Calculations on monoclinic RhCsO₂ (space group C2/m) with r2SCAN+rVV10 yield a largest atom-resolved magnetic moment of 0.48 Bohr magnetons and a magnitude of the spin polarisation P at the Fermi energy of 100 %.
Calculations on orthorhombic ordered U₂Zr₀.₅Ti₀.₅ (space group Pmmm) with DFT (r2SCAN) yield a net spin moment of 0.0 μ_B/atom.